First-principles data

| Crystal | Symmetry | Case | Functional | Nearest-neighbour Pt–Zn distance, charge state -1 [Å] | Nearest-neighbour Pt–Zn distance, charge state -2 [Å] |
|---|---|---|---|---|---|
| ZnTe | F-43m | Pt in an interstitial position (Pt_i) | r²SCAN+rVV10 | 2.51 | 2.42 |